First-principles data

* N dopant at the O site of amorphous In-Zn-O with cation ratio In:Zn = 1:3, charge 0, with N bonded to Zn at 1.93 Å, Zn at 1.95 Å, Zn at 2.00 Å, Zn at 2.02 Å: r²SCAN (remark: a learned potential made the glass) Bader charge of that N -1.21 e
* N dopant at the O site of amorphous In-Ga-O with cation ratio In:Ga = 1:2, 0 charge state, N coordinated by two Ga (1.89, 1.98 Å) and one In (2.19 Å): r²SCAN (remark: a learned potential made the glass) Bader charge of that N -1.15 e
* N_O defect in a-In-Ga-Zn-O with a cation ratio of In:Ga:Zn = 1:1:2, charge 0, with N bonded to Ga at 1.97 Å, Zn at 1.98 Å, In at 2.12 Å, Zn at 2.18 Å: r²SCAN (remark: a learned potential made the glass) Bader charge of that N -1.25 e
* N on O's site in amorphous In-Zn oxide (In:Zn = 1:1), charge 0, with N bonded to Zn at 1.92 Å, Zn at 1.97 Å, Zn at 2.10 Å, In at 2.22 Å: r²SCAN (remark: a learned potential made the glass) Bader charge of that N -1.18 e
* nitrogen-on-oxygen substitutional defect in InGaZnO4 (amorphous, low density, 4.75 g/cm³), charge state 0, N–Zn bond length 2.03 Å, N–In bond lengths 2.14 and 2.18 Å: r²SCAN (remark: a learned potential made the glass) Bader charge of that N -1.05 e
* N_O defect in a-In-Ga-Zn-O with a cation ratio of In:Ga:Zn = 3:1:2, defect charge 0, three N–In bonds of 2.12, 2.18 and 2.22 Å: r²SCAN (remark: a learned potential made the glass) Bader charge of that N -1.11 e
* N_O defect in a-In-Ga-Zn-O with a cation ratio of In:Ga:Zn = 1:4:1, charge 0, with N bonded to Ga at 1.95 Å, Ga at 1.97 Å, Ga at 2.16 Å, Zn at 2.33 Å: r²SCAN (remark: a learned potential made the glass) Bader charge of that N -1.25 e
* N_O defect in a-In-Ga-Zn-O with a cation ratio of In:Ga:Zn = 1:3:2, charge 0, with N bonded to Ga at 1.87 Å, Zn at 1.91 Å, Ga at 1.91 Å: r²SCAN (remark: a learned potential made the glass) Bader charge of that N -1.17 e
* N dopant at the O site of amorphous Ga-Zn-O with cation ratio Ga:Zn = 5:1, defect charge 0, three N–Ga bonds of 1.85, 1.87 and 1.93 Å: r²SCAN (remark: a learned potential made the glass) Bader charge of that N -1.21 e
* N_O defect in a-In-Ga-Zn-O with a cation ratio of In:Ga:Zn = 4:1:1, charge 0, with N bonded to In at 2.16 Å, In at 2.18 Å, In at 2.27 Å, In at 2.48 Å: r²SCAN (remark: a learned potential made the glass) Bader charge of that N -1.20 e
* N_O defect in a-In-Ga-Zn-O with a cation ratio of In:Ga:Zn = 5:1:6, 0 charge state, N coordinated by two Zn (1.89, 1.92 Å) and one In (2.12 Å): r²SCAN (remark: a learned potential made the glass) Bader charge of that N -1.12 e
* N on O's site in amorphous In-Zn oxide (In:Zn = 1:2), charge 0, with N bonded to Zn at 1.96 Å, Zn at 2.02 Å, In at 2.10 Å, In at 2.48 Å: r²SCAN (remark: a learned potential made the glass) Bader charge of that N -1.18 e